DFT results

crystal & symmetry & case & functional & computed band gap Eg [eV] \\
\hline
MgTiAu4 & P4/mmm, no. 123 & (101) surface, 12.7-Å-thick slab & PBEsol & 0.00 \\